Calculated properties

| crystal | space group | system | method | solution energy of W [eV] | enthalpy of solution of W at saturation [eV] | volume change per W solute atom [Å3] |
|---|---|---|---|---|---|---|
| TaV₂C₂ | R3̄m | dilute W dopant | DFT-r2SCAN | 0.53 | 0.55 | 1.8 |
| Fe₂Ir₃ | R3̄m | dilute W dopant | DFT-r2SCAN | -0.41 | 0.97 | 2.1 |
| Hf₄InN | P2/m | dilute W dopant | DFT-r2SCAN | 0.94 | 1.16 | -5.4 |